| Formula | Symmetry | System | Functional | Remark | Result |
|---|---|---|---|---|---|
| CoPS$_{3}$ | No. 12 | 2D slab, 2 layers | r2SCAN+rVV10 | - | mean distance to the nearest neighbour 2.152 Å; height between the outermost atoms 8.883 Å; mean spacing of the layers 6.037 Å |
| La4Sc | I4/mmm | (110) surface, 7.7 Å film | r2SCAN | - | mean distance to the nearest neighbour 3.358 Å; distance between the film's outermost nuclei 4.945 Å; shortest distance between two atoms 3.166 Å |
| Ba$_{4}$PbAt$_{4}$ | - | (001) thin film, about 11 Å thick (on the ordered crystal's own axes), with Cl for the outermost At | PBEsol | - | mean distance to the nearest neighbour 3.220 Å; height between the outermost atoms 7.417 Å; distance from a replaced site to the nearest atom of the rest of the film 3.039 Å |
| MoRuIrO$_{6}$(11$\bar{2}$0) surface | No. 156 | 6.9 Å film | r2SCAN | doubtful | mean distance to the nearest neighbour 2.024 Å; distance between the film's outermost nuclei 5.273 Å; shortest distance between two atoms 1.979 Å |
| Co$_{5}$NiCu(11$\bar{2}$0) surface | No. 160 | 6.1 Å film | r2SCAN | - | mean distance to the nearest neighbour 2.359 Å; distance between the film's outermost nuclei 4.899 Å; shortest distance between two atoms 2.322 Å |
| VMo$_{6}$(0001) surface | No. 166 | 6.3 Å film | r2SCAN | - | mean distance to the nearest neighbour 2.559 Å; distance between the film's outermost nuclei 4.920 Å; shortest distance between two atoms 2.460 Å |
| Ti$_{6}$Pb$_{2}$O(10$\bar{1}$0) surface | No. 164 | 5.1 Å film | r2SCAN | - | mean distance to the nearest neighbour 2.273 Å; distance between the film's outermost nuclei 3.752 Å; shortest distance between two atoms 2.011 Å |
| Sc$_{3}$Zr(11$\bar{2}$0) surface | No. 187 | 6.5 Å film | r2SCAN | - | mean distance to the nearest neighbour 3.065 Å; distance between the film's outermost nuclei 4.918 Å; shortest distance between two atoms 3.009 Å |
| SnBiSe$_{3}$(010) surface | No. 11 | 8.1 Å film | r2SCAN | - | mean distance to the nearest neighbour 2.626 Å; distance between the film's outermost nuclei 6.233 Å; shortest distance between two atoms 2.504 Å |
| Pt4Pd5Zn | Pmmm | (110) surface, 6.7 Å film | r2SCAN | - | mean distance to the nearest neighbour 2.708 Å; distance between the film's outermost nuclei 4.757 Å; shortest distance between two atoms 2.685 Å |
| BaRh$_{2}$Zn(11$\bar{2}$0) surface | No. 166 | 6.6 Å film | r2SCAN | - | mean distance to the nearest neighbour 2.603 Å; distance between the film's outermost nuclei 4.794 Å; shortest distance between two atoms 2.467 Å |
| Sr$_{2}$CaAu$_{2}$(100) surface | No. 127 | 12.1 Å film | PBEsol | - | mean distance to the nearest neighbour 3.019 Å; distance between the film's outermost nuclei 10.92 Å; shortest distance between two atoms 2.828 Å |
| Zr$_{4}$NS | - | (110) thin film, about 8 Å thick ({100} on the underlying tetragonal axes), with Te for the outermost S | PBEsol | - | mean distance to the nearest neighbour 2.315 Å; height between the outermost atoms 8.321 Å; distance from a replaced site to the nearest atom of the rest of the film 3.016 Å |
| ScSbS$_{3}$ | No. 11 | 2D slab, 1 layer | r2SCAN+D3(BJ) | - | mean distance to the nearest neighbour 2.546 Å; height between the outermost atoms 6.173 Å; lattice constant a 3.740 Å; lattice constant b 6.782 Å |
| Zr$_{2}$Ti$_{2}$BiSb(100) surface | No. 107 | 6.0 Å film | r2SCAN | - | mean distance to the nearest neighbour 2.828 Å; distance between the film's outermost nuclei 4.511 Å; shortest distance between two atoms 2.645 Å |
| Ga$_{2}$NAs(11$\bar{2}$0) surface | No. 160 | 7.2 Å film | r2SCAN | - | mean distance to the nearest neighbour 2.041 Å; distance between the film's outermost nuclei 6.605 Å; shortest distance between two atoms 1.883 Å |